crystal	symmetry	case	theory	distance from the P atom to its nearest neighbour, Se (charge +1) [Å]	displacement of the P atom from the lattice site (charge +1) [Å]	distance from the P atom to its nearest neighbour, As (charge -1) [Å]	displacement of the P atom from the lattice site (charge -1) [Å]
monoclinic As2Se3	No. 14	phosphorus dopant on a selenium site, occupying 4e with 2 As neighbours at an average 2.41 Å	hybrid DFT (HSE06)	2.27	0.36	2.29	0.40